Calculated properties

formula	theory	remark	reaction energy (electronic) [eV]	reaction Gibbs energy at 200 °C with all gaseous species at partial pressures of 1 bar [eV]	reaction Gibbs energy at 300 °C with all gaseous species at partial pressures of 1 bar [eV]	reaction Gibbs energy at 400 °C with all gaseous species at partial pressures of 1 bar [eV]
reaction Rh(CH2CHCH2)3(g) + 51/4 O2(g) → Rh(s) + 9 CO2(g) + 15/2 H2O(g)	optB88-vdW//rev-vdW-DF2	this method missed its lab check, putting depositions too far uphill	-54.33	-55.54	-55.87	-56.20
the reaction RuCl2(CO)3(g) + 3 N2O(g) → Ru(s) + 3 CO2(g) + Cl2(g) + 3 N2(g)	RPBE//rev-vdW-DF2	this method missed its lab check, putting depositions too far uphill	-6.50	-8.35	-8.71	-9.07